{"formula": "orthorhombic MnIn2Cl4", "sg": "Pbam", "xc": "r2SCAN+U+rVV10", "valence-band separation E_v1 − E_v2 within the VBM spin channel [eV]": 0.54}
{"formula": "monoclinic Ba2LaCo2TaO8", "sg": "P2/m", "xc": "r2SCAN+U", "valence-band separation E_v1 − E_v2 within the VBM spin channel [eV]": 0.03}
{"formula": "monoclinic AcFeN3", "sg": "C2/m", "xc": "r2SCAN meta-GGA", "valence-band separation E_v1 − E_v2 within the VBM spin channel [eV]": 0.01}
{"formula": "tetragonal Na2CoP2O7", "xc": "r2SCAN+U", "valence-band separation E_v1 − E_v2 within the VBM spin channel [eV]": 0.00}
{"formula": "triclinic V9Sb7O32", "sg": "P-1", "xc": "r2SCAN+U", "valence-band separation E_v1 − E_v2 within the VBM spin channel [eV]": 0.01}
{"formula": "triclinic Li3CoO3", "sg": "P-1", "xc": "r2SCAN+U", "valence-band separation E_v1 − E_v2 within the VBM spin channel [eV]": 0.29}
{"formula": "RbKUCl6", "sg": "P-31c", "xc": "r2SCAN+U", "valence-band separation E_v1 − E_v2 within the VBM spin channel [eV]": 0.00, "splitting between the highest spin-up and highest spin-down valence states [eV]": 1.53}
{"formula": "monoclinic CdIn2NpCl8", "sg": "P2/m", "xc": "r2SCAN+rVV10", "valence-band separation E_v1 − E_v2 within the VBM spin channel [eV]": 0.01}
{"formula": "monoclinic K3BiPu2O9", "sg": "Cm", "xc": "r2SCAN meta-GGA", "valence-band separation E_v1 − E_v2 within the VBM spin channel [eV]": 0.07}
{"formula": "triclinic Gd2Mn3Sb4S12", "sg": "P-1", "xc": "r2SCAN meta-GGA", "valence-band separation E_v1 − E_v2 within the VBM spin channel [eV]": 0.12}
{"formula": "trigonal KCdRuCl6", "sg": "P312", "xc": "r2SCAN+rVV10", "valence-band separation E_v1 − E_v2 within the VBM spin channel [eV]": 0.02}
{"formula": "trigonal GdYAg2O4", "sg": "P-3m1", "xc": "r2SCAN meta-GGA", "valence-band separation E_v1 − E_v2 within the VBM spin channel [eV]": 0.00}
{"formula": "triclinic C14H10CuN2O8", "sg": "P-1", "xc": "r2SCAN+rVV10", "valence-band separation E_v1 − E_v2 within the VBM spin channel [eV]": 0.79, "splitting between the highest spin-up and highest spin-down valence states [eV]": 0.58}
{"formula": "rhombohedral FrNiP3O9", "sg": "R32", "xc": "r2SCAN+U", "valence-band separation E_v1 − E_v2 within the VBM spin channel [eV]": 0.00}
{"formula": "triclinic Ta3V(PO4)6", "sg": "P1", "xc": "r2SCAN+U", "valence-band separation E_v1 − E_v2 within the VBM spin channel [eV]": 0.00, "splitting between the highest spin-up and highest spin-down valence states [eV]": 1.97}
{"formula": "tetragonal AgNi2F6", "sg": "P4_2/mnm", "xc": "r2SCAN+U", "valence-band separation E_v1 − E_v2 within the VBM spin channel [eV]": 0.11}